Simulation summary

GGA-PBEsol gives Tm2B5C [Pmc21] (remark: 4f moments left out) a net spin moment of 0.0 Bohr magnetons per atom.

HSE gives Cs<sub>2</sub>Si<sub>2</sub>Te<sub>2</sub>S<sub>3</sub> [P2<sub>1</sub>3] a theoretical minimum direct band gap of 3.01 eV.

r²SCAN predicts that karrooite (MgTi2O5) [Cmcm] (temperature: 300, carriers: holes, doping: 19) has a hole drift mobility along the second-best axis at room temperature from AMSET of 11 cm²/Vs, a ratio of POP to total scattering rate for holes in the pristine crystal at room temperature of 90 %, a hole POP scattering rate at room temperature (undoped crystal) of 37.0 per ps, a μ<sub>p</sub> from AMSET at room temperature and 10¹⁹ holes/cm³ of 17 cm²/Vs, an AMSET-predicted p-type electrical conductivity at a carrier density of 10¹⁹ cm⁻³ and T = 300 K of 28 S/cm and a peak thermoelectric power factor (PF) for holes along the most favorable axis calculated with AMSET at room temperature of 80.7 μW/(cm K²).

r²SCAN gives the (0001) surface plane of Ti<sub>2</sub>Ag<sub>5</sub>B<sub>2</sub> [P-3m1] a surface energy γ of 0.8 J m-2.

isotropic Eliashberg theory in r2SCAN gives MoRe [Pm-3m] a T<sub>c</sub> obtained from the isotropic Eliashberg equations with the r²SCAN functional of 18.0 K. Measurements on MoRe (D8b, P42/mnm) find a superconducting temperature of 7.8 K.

r²SCAN gives Mg<sub>2</sub>RhIrO<sub>6</sub> [R3] a bulk modulus of 206 GPa.

HSE gives Be<sub>2</sub>SiC<sub>2</sub> [Ibca] a theoretical electronic band gap of 1.6 eV.

r²SCAN predicts that NdPt<sub>2</sub>B<sub>2</sub>C [I4/mmm] has an Allen-Dynes logarithmic average frequency ω<sub>ln</sub> calculated with the r2SCAN functional of 21.5 meV, an intrinsic London penetration depth calculated with r²SCAN of 53 nm, a r2SCAN superconducting coherence length in the clean limit of 30 nm, a superconducting gap variation over the Fermi surface (r2SCAN) of 82 % and a r2SCAN product λ⟨ω²⟩ of EPC constant and mean square phonon frequency of 1400 meV².

r²SCAN gives B<sub>2</sub>AsP [P-4m2] a theoretical electronic band gap of 1.3 eV.

r2SCAN+rVV10 predicts that the (0 1 0) surface plane of RbAgCdTe<sub>2</sub> [Pnma] has a surface energy γ of 0.4 J m-2.

r²SCAN gives ZnBe7O8 [P3m1] (temperature: 300) a lattice thermal conductivity along the c axis at room temperature (BTE, r2SCAN) of 51.55 W/(m K).

HSE gives MgGe<sub>3</sub>O<sub>6</sub> [P312] a theoretical minimum direct band gap of 4.12 eV.